{"formula": "wurtzite aluminum nitride", "case": "nickel on the aluminum site, charge +1, spin 1, about C3v symmetry, nucleus: Ni with 4 N at 1.89 to 1.93 Å, part of the defect and with the most spin", "xc": "HSE06", "remark": "not checked against measurements; may be spin-contaminated", "quadrupole coupling eQVzz/h of ⁶¹Ni [MHz]": 29.7, "field-gradient asymmetry η": 0.00}
{"formula": "sinoite (disilicon dinitride oxide)", "case": "nickel on the silicon site, charge +1, spin 5/2, about C1 symmetry, nucleus: Ni with 1 O at 1.75 Å and 3 N at 1.85 to 1.89 Å, part of the defect and with the most spin", "xc": "PBEsol on HSE06 geometries", "remark": "not checked against measurements; the sign means little, as η is near 1", "quadrupole coupling eQVzz/h of ⁶¹Ni [MHz]": -16.7}
{"formula": "tetragonal SrTiO3", "sg": "I4/mcm", "case": "Ni on Ti's site, charge -1, spin 1/2, about C1 symmetry, nucleus: Ni with 6 O at 1.90 to 2.06 Å, part of the defect and with the most spin", "xc": "HSE06", "remark": "not checked against measurements; some of the distortion may be the host's own", "quadrupole coupling eQVzz/h of ⁶¹Ni [MHz]": -44.3, "field-gradient asymmetry η": 0.06}
{"formula": "monoclinic zirconium dioxide", "case": "nickel on the zirconium site, charge -1, spin 1/2, about C1 symmetry, nucleus: Ni with 6 O at 1.86 to 2.19 Å, part of the defect and with the most spin", "xc": "HSE06", "remark": "not checked against measurements", "quadrupole coupling eQVzz/h of ⁶¹Ni [MHz]": -32.5, "field-gradient asymmetry η": 0.23}